First-principles data

compound  symmetry  system  method  remark  result
cubic Li3BaNb4O12  Im-3, no. 204  Ga-on-Li substitution, 1/6 substitution  r²SCAN  -  density of states within about 0.4 eV of the Fermi energy 0.143 states/eV per atom
monoclinic CsRb3RhO4  Cm, no. 8  -  M06-SX  -  largest on-site spin moment 1.781 Bohr magnetons; median photon energy of the optical transitions 8.430 eV
xifengite (Fe5Si3)  -  Ru-on-Fe substitution (8-fold site), 1/20 substitution  r²SCAN  -  substitution energy 0.07 eV
Sr2AgGa3Ge4  P-4m2  neutral Ag-on-Ga antisite (5-fold site), 30-atom cell, from the pure elements  LDA  doubtful: it includes the strain energy of another functional's geometry  E_f -0.03 eV